tetragonal NiHf8Ge3 [P422, No. 89] was studied in DFT-PBEsol, where its E_mix (ref. Hf2Ge and Hf2Ni, both I4/mcm) equals 35.78 meV atom⁻¹.